Simulation summary

Task: estimate the DFT-r2SCAN result for ordered ZnS0.75Te0.25 [#8].
Answer: lattice constant a 14.60 Å, lattice constant b 3.944 Å, lattice constant c 6.799 Å, density 4.649 g/cm³, mean distance to the nearest neighbour 2.376 Å and β of the conventional cell 117.7 °

Q: What does DFT-PBEsol give for CaLa2FeO6 [R-3] (+1% uniaxial strain along [0001])?
A: The lattice constant a is 5.749 Å, the lattice constant c is 13.35 Å, the density is 6.123 g/cm³, the mean distance to the nearest neighbour is 2.025 Å, the shortest distance from Fe to its first shell of neighbours is 1.892 Å and the longest distance from Fe to its first shell of neighbours is 1.892 Å.

Task: estimate the DFT-PBEsol result for Pd4Ni3 [#166] (non-spin-polarized).
Answer: lattice constant a 2.666 Å, lattice constant c 44.05 Å, density 11.06 g/cm³ and mean distance to the nearest neighbour 2.518 Å

Q: What does DFT-PBE give for ordered AlAs0.75Sb0.25 [#8] (ε_biax = +1% in the (010) plane)?
A: The lattice constant a is 13.87 Å, the lattice constant b is 4.121 Å, the lattice constant c is 7.245 Å, the density is 3.702 g/cm³, the mean distance to the nearest neighbour is 2.518 Å and the shortest distance from As to its first shell of neighbours is 2.480 Å.

Task: estimate the DFT-r2SCAN result for NaBiHf2O6 [#123] (pressure: 10 GPa).
Answer: lattice constant a 3.984 Å, lattice constant c 8.075 Å, density 8.875 g/cm³, mean distance to the nearest neighbour 2.154 Å, shortest distance from Hf to its first shell of neighbours 1.986 Å and longest distance from Hf to its first shell of neighbours 2.051 Å

Q: What does PBE+U give for Na2Ti3CrO9 [C2/m]?
A: The lattice constant a is 17.46 Å, the lattice constant b is 3.727 Å, the lattice constant c is 12.18 Å and the β of the conventional cell is 107.0 °.

Task: estimate the DFT-PBEsol result for CaCoNiAs2 [I-4m2].
Answer: lattice constant a 3.988 Å, lattice constant c 10.02 Å, density 6.412 g/cm³, mean distance to the nearest neighbour 2.478 Å, shortest distance from Ni to its first shell of neighbours 2.319 Å and longest distance from Ni to its first shell of neighbours 2.319 Å

Q: What does DFT-r2SCAN give for Pb2SbBr [#156] (ε_biax = -0.75% in the (0001) plane)?
A: The lattice constant a is 4.505 Å, the lattice constant c is 8.771 Å, the density is 6.637 g/cm³, the mean distance to the nearest neighbour is 3.087 Å, the shortest distance from Br to its first shell of neighbours is 3.122 Å and the longest distance from Br to its first shell of neighbours is 3.567 Å.

Task: estimate the DFT-PBEsol result for In2ScAlN4 [#160] (ε_biax = -1% in the (0001) plane).
Answer: lattice constant a 3.132 Å, lattice constant c 31.08 Å, density 6.750 g/cm³, mean distance to the nearest neighbour 2.198 Å, shortest distance from Al to its first shell of neighbours 2.112 Å and longest distance from Al to its first shell of neighbours 2.131 Å

Q: What does DFT-r2SCAN give for In2GaP3 [#44]?
A: The lattice constant a is 4.058 Å, the lattice constant b is 12.20 Å, the lattice constant c is 5.767 Å, the density is 4.565 g/cm³, the mean distance to the nearest neighbour is 2.428 Å and the shortest distance from Ga to its first shell of neighbours is 2.361 Å.

Task: estimate the DFT-r2SCAN result for TiV2NbO8 [Cmmm] (-1.2% biaxial strain in the (100) plane).
Answer: lattice constant a 6.548 Å, lattice constant b 6.469 Å, lattice constant c 5.848 Å, density 4.969 g/cm³, mean distance to the nearest neighbour 1.940 Å and shortest distance from Ti to its first shell of neighbours 1.932 Å

Q: What does DFT-PBEsol give for ordered K0.5Li0.5S [#194]?
A: The lattice constant a is 4.254 Å, the lattice constant c is 11.85 Å, the density is 1.970 g/cm³ and the mean distance to the nearest neighbour is 2.504 Å.